Computed values

Crystal; Symmetry; System; Method; Remark; Result
Ni6ZnGa5; P6/mmm, no. 191; -; DFT (r2SCAN); -; bulk modulus B_0 143 GPa
PmCd2F7; P-1, no. 2; -; r²SCAN+rVV10; -; "G 43 GPa; E-modulus 116 GPa"
Tl8Ru8O27; P-4m2, no. 115; -; DFT (r2SCAN); -; net magnetic moment μ 0.00 μB/atom
KLa4InTe4; P2/m; -; r²SCAN+rVV10; -; mean atomic volume 36.0 Å^3/atom
ZnAl4As4Te; Cmc2_1, no. 36; -; hybrid DFT (HSE06); -; calculated band gap 2.37 eV
VPt8; I4/mmm; -; DFT (r2SCAN); -; "mass density 19.85 g/cm³; decomposition energy ΔE_d (compound minus competing phases) -31 meV/atom; atomisation energy per atom 5.86 eV/atom; density of states at the Fermi level 1.06 per eV per atom"
Ag5Fe4Ga3Se12; P1; -; DFT (r2SCAN); -; formation energy from the elements -0.42 eV/atom
KGa3F8; P4/nmm, no. 129; -; r²SCAN+rVV10; -; net magnetic moment μ 0.00 μB/atom
Cu2VI5; Cm; -; revTPSS; the magnetic order is undecided; "highest magnetic moment on any atom 2.20 μB; magnetisation μ_0M 0.10 T; magnitude of the spin polarization at the Fermi level 63 %; ferromagnetic stabilization energy relative to the lowest competing magnetic order 4 meV per magnetic atom"
TaW8; P-3m1, no. 164; -; DFT (r2SCAN); -; net magnetic moment μ 0.00 μB/atom
YMgAlGeO6; P2_1/c, no. 14; -; DFT (r2SCAN); -; net magnetic moment μ 0.00 μB/atom
CaNiSb; Pnma, no. 62; -; DFT (r2SCAN); -; formation energy from the elements -0.73 eV/atom
Ta12W4InSe7(0 0 1); P4mm, no. 99; -; r²SCAN+rVV10; -; surface energy σ 0.39 J/m2
Dy6H8O3Cl4; P3m1, no. 156; -; r²SCAN+rVV10; -; "mass density 6.47 g/cm³; decomposition energy ΔE_d (compound minus competing phases) 16 meV/atom"
Sn9As6OS2; P1, no. 1; -; DFT (r2SCAN); -; net magnetic moment μ 0.00 μB/atom
YRu2B2; Fddd, no. 70; -; DFT (r2SCAN); -; mean atomic volume 14.3 Å^3/atom
Cu5MnSe4(0 1 1); Imma, no. 74; -; DFT (r2SCAN); -; surface energy σ 0.36 J/m2
Mg14Cd6Zn14TeSe35; Cm; -; HSEsol; -; calculated band gap 1.73 eV
Ba4ThHf3O12(1 1 0); P4/mnc, no. 128; -; DFT (r2SCAN); -; surface energy σ 1.15 J/m2
ThNiCu2; R-3m, no. 166; -; DFT (r2SCAN); -; bulk modulus B_0 128 GPa
CuMg12Zn2MoTe16; I-42m, no. 121; -; r²SCAN+rVV10; -; "mass density 4.24 g/cm³; decomposition energy ΔE_d (compound minus competing phases) 108 meV/atom; atomisation energy per atom 3.11 eV/atom"
Ac4Cu3WO12; R-3c; ion: O, by: vacancy, directions: 3; r²SCAN+U (on a learned potential's structures, which DFT didn't relax again where its forces were small, with any size correction from that potential's own relaxations); here with no correction for the supercell's size; 3D O vacancy migration barrier 0.60 eV
Ru2NbO6; P-42_1m, no. 113; -; DFT (r2SCAN); -; mean atomic volume 11.0 Å^3/atom
Ta19O20; I4_1/amd, no. 141; -; DFT (r2SCAN); -; mean atomic volume 12.4 Å^3/atom